Calculated properties

Compound & Space group & Theory & Remark & Density of states within about 0.2 eV of the Fermi level [states/eV per atom] \\
\hline
Ag3Pt & Pm-3m, #221 & DFT-PBE & doubtful & 0.287 \\